Calculated properties

Crystal, Symmetry, Method, Result
Sn2CGe, Pm, DFT (PBEsol), mass per unit volume 6.949 g/cm^3; mean nearest-neighbour (NN) spacing 2.213 Å; lattice parameter a 6.337 Å; lattice parameter b 2.786 Å; lattice parameter c 8.838 Å; β (conventional cell) 99.49 °
Eu3MnAg5, R-3, PBE+U, largest local magnetic moment (spin contribution) 6.750 μ_B